DFT results

| Compound | System | Theory | Remark | Result |
|---|---|---|---|---|
| elementary step H2O* + F* ⟶ HF* + OH* on F-precovered Mo(110) at 10.7 F per nm² | slab area 1.12 × 10⁻¹⁴ cm² per cell | harmonic transition-state theory on rev-vdW-DF2 | this method missed its lab check on clean surfaces' barriers; an adsorbed state may be short-lived; the layer has a lower arrangement that the search missed; the layer rearranges into a higher form than its reference, and a lower one may exist | log10 of the backward rate constant in s⁻¹ (300 °C, per site at unit coverages) 10.0 |
| OSiO* -> SiO* + O* on PtSi(011) with Si termination, in the b < a < c setting | - | harmonic transition-state theory on r2SCAN+rVV10//rev-vdW-DF2 | the same calculation in rev-vdW-DF2 missed its lab check on barriers; the surface itself rearranges | log10 of the backward rate constant in s⁻¹ (300 °C, per site at unit coverages) 9.8 |
| dissociation of adsorbed H2 into 2 H adatoms on Ru(0001) at a Cp coverage of 1.3 nm⁻² | slab area 1.59 × 10⁻¹⁴ cm² per cell | harmonic transition-state theory on RPBE//rev-vdW-DF2 | - | log10 of the backward rate constant in s⁻¹ (300 °C, per site at unit coverages) 7.3; log10 of the reaction probability per collision from the gas (300 °C, if the layer doesn't block it) -0.2 |
| reaction NH* → H* + N* on Sc/Si-terminated ScSi(010) (axes c < a < b) | - | harmonic transition-state theory on rev-vdW-DF2 | this method missed its lab check on barriers | log10 of the backward rate constant in s⁻¹ (300 °C, per site at unit coverages) 2.7 |
| elementary step Nb(CH2)(CH3)2Cl2* + * → Nb(CH3)2Cl2* + CH2* on Si-terminated NbSi2(10-12) | - | harmonic transition-state theory on rev-vdW-DF2 | this method missed its lab check on barriers; the surface itself rearranges; the barrier may be far too high, as the path may not begin at the reactant's lowest pose | log10 of the backward rate constant in s⁻¹ (300 °C, per site at unit coverages) -3.4 |
| reaction Si2H6* + Br* → SiH3SiH2* + HBr* on Si-terminated C54-TiSi2(111) precovered with 8.8 Br per nm² | slab area 1.36 × 10⁻¹⁴ cm² per cell | harmonic transition-state theory on optB88-vdW//rev-vdW-DF2 | the same calculation in rev-vdW-DF2 missed its lab check on clean surfaces' barriers; the surface itself rearranges; an adsorbed state may be short-lived; the layer rearranges into a higher form than its reference, and a lower one may exist; the layer has a lower arrangement that the search missed; the barrier may be too high, as the path starts above the reactants' lowest state; the layer rearranges into a lower form than its reference; the search may have missed a lower arrangement of the layer; may include a further rebuilding of the surface; the layer is metastable | log10 of the backward rate constant in s⁻¹ (300 °C, per site at unit coverages) 5.7 |
| reaction CO2* → CO* + O* on Al/Ni-terminated NiAl(110) precovered with 8.5 CO per nm² | slab area 0.94 × 10⁻¹⁴ cm² per cell | harmonic transition-state theory on RPBE//rev-vdW-DF2 | the surface itself rearranges | log10 of the backward rate constant in s⁻¹ (300 °C, per site at unit coverages) 1.1; log10 of the reaction probability per collision from the gas (300 °C, if the layer doesn't block it) -20.1 |
| reaction Ti(CH3CH(CH2)CH3)Cl3* + H* → TiCl3* + CH3CH(CH3)CH3* on Al-terminated γ-TiAl(110) | - | harmonic transition-state theory on RPBE//rev-vdW-DF2 | may include the slab's own magnetism; a much lower path may exist | log10 of the backward rate constant in s⁻¹ (300 °C, per site at unit coverages) -0.9 |